Computed values

Crystal & Symmetry & System & Method & Calculated smallest direct gap [eV] \\
\hline
MgBiO$_{3}$ & No. 148 & +2% equibiaxial strain in (10$\bar{1}$0) & DFT-PBEsol & 0.816 \\